Simulation summary

formula & space group & system & functional & result \\
\hline
C40 TiSi$_2$ & - & (11-20) face, 8.6-Å-thick slab & HSE06 & density of states within about 0.2 eV of the Fermi level 0.356 states/eV per atom \\
ZrNi$_4$In & No. 216 & - & HSE06 & density of states within about 0.4 eV of the Fermi level 0.588 states/eV per atom \\
Fe$_3$PdNi$_6$ & No. 11 & (010) face, 8.1-Å-thick slab & PBEsol & mean distance to the nearest neighbour 2.424 Å; distance between the film's outermost nuclei 6.466 Å; shortest distance between two atoms 2.396 Å \\
ordered Ba$_{1.75}$Sr$_{0.25}$GeAs$_2$ & No. 1 & - & HSEsol & median energy of the optical transitions 3.633 eV \\
NbCo$_2$Al$_3$ & No. 123 & neutral aluminum vacancy (V$_\text{Al}$) (4-fold site), 24-atom simulation cell, with respect to the elemental phases & MACE-MPA-0 (machine-learned potential) & defect formation energy 2.9 eV \\
LaPt2Ni & C2/m & - & WC & density of states within about 0.4 eV of the Fermi level 0.781 states/eV per atom; largest spin moment on one atom 0.001 μB \\
TiCu8 & I4/mmm & - & PET-OMAD-S (machine-learned potential) & lowest optical phonon at the zone centre (negative if imaginary) 135.2 cm⁻¹ \\
SrMgTiPt2 & I-4m2 & (100) surface, 6.4 Å film & r2SCAN+SOC & work function 3.5 eV \\